{"formula": "Ga2SbAsSe3Te3", "case": "2D slab", "xc": "DFT (PBEsol)", "mean distance to the nearest neighbour [Å]": 2.544, "height between the outermost atoms [Å]": 7.021, "lattice constant a [Å]": 4.039, "lattice constant b [Å]": 6.872, "mean distance from the Ga site to its 6 nearest neighbours [Å]": 3.020}
{"formula": "SnPtS4", "sg": "P-3m1", "case": "+2.25% biaxial strain in the (0001) plane, other dimensions held", "xc": "PBE+D3(BJ)", "mean distance to the nearest neighbour [Å]": 2.509, "shortest distance from Sn to its first shell of neighbours [Å]": 2.592, "longest distance from Sn to its first shell of neighbours [Å]": 2.592}